Simulation summary

Within r²SCAN+rVV10, one Zn adatom at the triangular-microfaceted B step of the Al(111) surface is found to have an energy at the step's foot relative to the terrace of -0.710 eV. Within LAK on r²SCAN geometries, an In atom (bonded to 4 O; to 5 O without the defect; 2.53 Å from the defect) at an O vacancy holding one H (charge +1; as H on metal; the missing O was bonded to 4 In; nearest metals In at 2.2 Å, In at 2.2 Å, In at 2.5 Å, In at 2.6 Å and Ga at 3.6 Å) in a-InGaO (In:Ga = 2:1) (remark: such values missed their lab check, which had only other elements; a learned potential made the glass; the sign means little, as η is near 1) is found to have a quadrupole coupling C_Q of ¹¹⁵In of 259 MHz. The etch step (*Si)SiI3 + HI(g) → *SiH + SiI4(g) (HI breaking the last Si-Si back bond; once the site has reacted with 2 HI) on H-covered Si(111) with one adatom bound to each topmost Si (cell area 1.15 nm²) was studied in rev-vdW-DF2//r²SCAN+rVV10 (remark: r2SCAN+rVV10 missed its lab check on barriers; a lower path may exist; may include the relief of strain in an etched pit; other bonds change too), where its reverse barrier (from the adsorbed products) equals 2.03 eV. Within rev-vdW-DF2, the transition state for diffusion of Si into the Al-terminated γ-TiAl(110) surface (indices of the four-atom cell, 1.5 Si atoms/nm², between its most stable site on the surface and that up to 2.15 Å deep) (remark: a whole plane shifted sideways, so it may depend on the slab's size; rough, as the saddle is mainly a motion of other atoms; the saddle leads to a state with a displaced host atom) is found to have a vibrational frequency of Si in the fixed host (lower of two modes across the path) of 360 cm⁻¹ and a vibrational frequency of Si in the fixed host (higher of two modes across the path) of 442 cm⁻¹. Within PBEsol ΔSCF on r²SCAN geometries, a Ti atom (bonded to 1 O at 1.81 Å and 5 N at 2.04 to 2.21 Å; 2.7 Å from the defect's centre; in the electrode's outer plane) at H on O's site (2.0 Å into the monoclinic HfO2(010) from the electrode's outer plane) in a stack of metal-insulator-metal stack of monoclinic (010) HfO₂ with (001) TiN electrodes and an additional oxygen dose of 7.5 × 10¹⁴ atoms/cm² (remark: atoms' shifts narrowly missed their lab check; one small model of the interface; includes a wider rearrangement of the stack; atoms move off their sites) is found to have a core-level Ti 2p binding-energy shift (relative to the same atom without the defect) of 0.03 eV, an initial-state part of the Ti 2p shift (relative to the same atom without the defect) of 0.22 eV and a final-state (screening) part of the Ti 2p shift (relative to the same atom without the defect) of -0.19 eV. Within LAK ΔSCF on r²SCAN geometries, a Zn atom (neighbours O at 1.88, 1.89 and 1.90 Å; nearest metal Zn at 2.74 Å; 2.22 Å from the defect) at an O vacancy (charge +2; the missing O was bonded to 1 In and 3 Zn; nearest metals Zn at 2.2 Å, Zn at 2.2 Å, In at 2.6 Å, Zn at 2.6 Å and Zn at 3.5 Å) in amorphous In-Zn oxide (In:Zn = 1:3) (remark: not checked against measurements; a learned potential made the glass; without the cell's charged background, about 0.2 eV higher per unit of positive charge) is found to have a core-level Zn 2p binding-energy shift (relative to its element's mean in the defect-free film) of 0.74 eV. the reaction Al(N(CH3)2)(iPr-amd)* → Al(N(CH3)2)* + iPr-amd* on Al-terminated NiAl(100) (iPr-amd: N,N'-diisopropylacetamidinate) was studied in optB88-vdW//rev-vdW-DF2 (remark: the same calculation in rev-vdW-DF2 missed its lab check), where its activation barrier from the adsorbed reactant equals 0.56 eV. the reaction Co(CH₂CHCH₂)(CO)₃* + H* → Co(CO)₃* + CH₃CHCH₂* on the Co/Si-terminated CoSi₂(110) surface was studied in harmonic transition-state theory on optB88-vdW//rev-vdW-DF2 (remark: the same calculation in rev-vdW-DF2 missed its lab check on barriers; an adsorbed state has a lower form, perhaps behind a barrier; the path may rise further; only an estimate, as no saddle converged), where its log10 of the forward rate constant in s⁻¹ (200 °C, per site at unit coverages) equals 8.7, its log10 of the forward rate constant in s⁻¹ (300 °C, per site at unit coverages) equals 9.2 and its log10 of the forward rate constant in s⁻¹ (400 °C, per site at unit coverages) equals 9.6.